formula, system, functional, shortest nonbonded H···H distance between adsorbate and surface [Å]
"dicobalt hexacarbonyl tert-butylacetylene adsorbed on Si(100)-(2×1), with one H on each dimer atom", "coverage 0.42 per nm², intact", r2SCAN+rVV10, 2.07